Formula, System, Method, Remark, Segregation energy relative to a substitutional site in bulk Ru (negative = favorable segregation) [eV]
"In at the [1-100](11-24) STGB in hcp Ru (tilt axis [1-100], boundary plane (11-24))", "solute swapped for a Ru atom 1.8 Å from the plane of the boundary, one per 0.65 nm² of boundary area", r2SCAN meta-GGA, this method missed its lab check, -0.68